{"compound": "NbCo2Cu", "space_group": "No. 123", "method": "SevenNet-0 (machine-learned potential)", "remark": "doubtful: it relaxed to a cell whose proportions differ from the given one's by over 8%", "lowest zone-center optical phonon frequency (negative if imaginary) [cm-1]": 88.60}
{"compound": "VFeCoGa", "space_group": "F-43m", "system": "-0.8% biaxial strain in the (001) plane", "method": "DFT (r2SCAN)", "lowest zone-center optical phonon frequency (negative if imaginary) [cm-1]": 211.6}
{"compound": "RaN2", "space_group": "C2/c", "method": "hybrid DFT (HSE06)", "lowest zone-center optical phonon frequency (negative if imaginary) [cm-1]": 59.49}
{"compound": "BaCdOPo", "space_group": "P63mc", "system": "+2.25% biaxial strain in the (10-10) plane, other dimensions held", "method": "DFT (r2SCAN)", "lowest zone-center optical phonon frequency (negative if imaginary) [cm-1]": 24.24}
{"compound": "Cd4SSeTe2", "space_group": "No. 160", "system": "(0001) biaxial strain, ε = +1%", "method": "hybrid DFT (HSE06)", "lowest zone-center optical phonon frequency (negative if imaginary) [cm-1]": 26.33}
{"compound": "AgCu2Al", "space_group": "No. 139", "method": "DFT-PBEsol", "lowest zone-center optical phonon frequency (negative if imaginary) [cm-1]": 153.3, "basal-plane ρ_e-ph at 300 K [μΩ cm]": 4.957, "c-axis electron-phonon resistivity at 300 K [μΩ cm]": 6.375, "electron-phonon interaction constant lambda": 0.321, "average distance an electron travels between collisions at 300 K [nm]": 15.64}
{"compound": "NiPtF6", "space_group": "R-3", "system": "-0.75% biaxial strain in the (10-10) plane", "method": "DFT (r2SCAN)", "lowest zone-center optical phonon frequency (negative if imaginary) [cm-1]": 162.8}
{"compound": "HfZrMo4", "space_group": "F-43m", "system": "on the lattice of HfZrCo4", "method": "DFT (r2SCAN)", "lowest zone-center optical phonon frequency (negative if imaginary) [cm-1]": 162.4}